At the r²SCAN level, AuAgLa₂Si₂ (No. 187) shows a DOS at the Fermi level of 0.29 per eV per atom. According to r2SCAN+rVV10, AmCoFrSe₃ (No. 63) has a DOS at the Fermi level of 0.42 per eV per atom. At the r²SCAN level, Pt₂Ni₂TiHf₂As₄ (No. 6) shows a DOS at the Fermi level of 0.25 per eV per atom. At the r²SCAN level, Ca2Cu3ZnSi4 (P-4m2) shows a DOS at the Fermi level of 0.30 per eV per atom. According to r²SCAN, Zr₈C₃O₂ (No. 12) has a DOS at the Fermi level of 0.50 per eV per atom. According to r²SCAN, Ta2VRu (P4/mmm) has a DOS at the Fermi level of 0.43 per eV per atom. According to r²SCAN, Ag₂RhSc₃ (No. 65) has a DOS at the Fermi level of 0.66 per eV per atom. According to r²SCAN, ThSi2-type barium digermanide has a DOS at the Fermi level of 0.37 per eV per atom. At the r²SCAN level, SrGa2Ge (Pnma) shows a DOS at the Fermi level of 0.24 per eV per atom. According to r²SCAN, Sn₅Co₆B₂ (No. 189) has a DOS at the Fermi level of 0.31 per eV per atom. At the r²SCAN level, YCa₃S₄ (No. 47) shows a DOS at the Fermi level of 0.25 per eV per atom. According to r²SCAN, AlGaFe (No. 47) has a DOS at the Fermi level of 0.087 per eV per atom.